{"formula": "fluorapatite (Ca₅(PO₄)₃F)", "xc": "r²SCAN", "CBM effective mass [m_0]": 0.55}